{"compound": "LaY2B6", "space_group": "R-3m", "method": "PBEsol", "density [g/cm³]": 5.652, "mean distance to the nearest neighbour [Å]": 2.128, "lattice constant a [Å]": 5.711, "lattice constant c [Å]": 11.91, "mean distance from Y to its 12 nearest neighbours [Å]": 2.738, "mean distance from La to its 12 nearest neighbours [Å]": 2.780}
{"compound": "Co2Al", "space_group": "Cmmm, orthorhombic", "method": "PBEsol", "remark": "without LO-TO splitting", "highest zone-center phonon [cm⁻¹]": 392}
{"compound": "In2S2Se", "system": "free-standing 2D crystal", "method": "HSE06", "ionization energy [eV]": 7.09}
{"compound": "AgSbS(100) surface", "space_group": "Pnma, orthorhombic", "system": "thickness t = 6.2 Å", "method": "r2SCAN", "surface energy [J/m²]": 0.27}
{"compound": "MgV4O10", "space_group": "P-1, triclinic", "method": "PBEsol", "density of states within about 0.4 eV of the Fermi level [states/eV per atom]": 0.284, "spin polarisation near the Fermi level [%]": 74.30, "largest spin moment on one atom [μB]": 0.688}
{"compound": "Ta3NbAs2P2", "space_group": "Cm", "method": "BLYP", "remark": "doubtful: it includes the strain energy of another functional's geometry", "formation energy [eV per atom]": -0.56}
{"compound": "Ti4GaN2", "space_group": "Cmcm", "system": "Cd substituting for Ga, 1 in 6", "method": "optB88-vdW", "remark": "doubtful: it includes the strain energy of another functional's geometry", "substitution energy [eV]": 1.77}
{"compound": "perovskite InCrO3", "method": "MACE-MPA-0 (machine-learned potential)", "remark": "not the ground state", "volume [Å³ per atom]": 11.1}
{"compound": "Cd5S2Se3", "space_group": "Cm, monoclinic", "system": "neutral Se vacancy defect (Vac_Se) (site 2 of 3), vs. pure elements, 30 atoms/cell", "method": "HSE06", "formation energy [eV]": 3.03}
{"compound": "Co2NiGa3", "space_group": "P4/mmm, tetragonal", "system": "Fe dopant on a Co site (Fe_Co), substitution level 1/8", "method": "r2SCAN", "lattice constant a [Å]": 2.801, "lattice constant c [Å]": 8.916, "mean distance from the doped site to its 14 nearest neighbours [Å]": 2.628, "change in volume per atom [%]": -0.036}
{"compound": "Ru3Pt2Ag", "space_group": "Cm, monoclinic", "method": "PET-OMat-S (machine-learned potential)", "bulk modulus [GPa]": 221}
{"compound": "YZn2Ga", "space_group": "P63/mmc, hexagonal", "method": "r2SCAN", "volume [Å³ per atom]": 18.5}
{"compound": "AlGaPSb", "space_group": "Pm, monoclinic", "method": "PBEsol+D3(BJ)", "volume [Å³ per atom]": 23.6}
{"compound": "BeZn2SeTe2", "space_group": "P3m1, trigonal", "method": "r2SCAN", "calculated band gap [eV]": 1.37}
{"compound": "CuAu3Ag6", "space_group": "C2", "method": "r2SCAN", "energy of mixing from Au2Ag3 and Cu2Ag3 in the Immm structure [meV/atom]": 2.924}
{"compound": "hexagonal URe2", "method": "HSE06", "remark": "doubtful: it includes the strain energy of another functional's geometry", "formation energy [eV per atom]": 0.01}